monoclinic As<sub>2</sub>Se<sub>3</sub>, Mo in an interstitial position by r2SCAN+rVV10 => distance between Mo and its nearest neighbor Se in the +3 charge state 2.57 angstrom, distance between Mo and its nearest neighbor Se in the +2 charge state 2.58 angstrom, distance between Mo and its nearest neighbor Se in the +1 charge state 2.33 angstrom, distance between Mo and its nearest neighbor Se in the -1 charge state 2.45 angstrom, distance between Mo and its nearest neighbor As in the -2 charge state 2.51 angstrom
Mo on W's site beside an adatom of H in free-standing monolayer 2H-WSe2 by HSE06 hybrid DFT (remark: the same atoms are lower as another defect; such sites, shapes and spins missed their lab check) => shortest Mo–Se interatomic distance at charge -1 2.49 angstrom, Bader charge of the Mo atom in charge state -1 0.94 e, shortest H–Se interatomic distance at charge -1 1.59 angstrom, vertical distance of H above the outermost atomic plane, charge -1 1.17 angstrom, Bader charge of the H atom in charge state -1 -0.18 e